| crystal | space group | method | unit cell dimension a [Å] | cell length c [Å] | density [g/cc] | mean nearest-neighbour (NN) spacing [Å] | shortest center-to-vertex distance in the Pt coordination polyhedron [Å] | longest Pt bond length in the first coordination shell [Å] |
|---|---|---|---|---|---|---|---|---|
| TiPt$_2$Al$_5$ | I4/mmm, no. 139 | r2SCAN meta-GGA | 4.035 | 14.87 | 7.861 | 2.599 | 2.523 | 2.887 |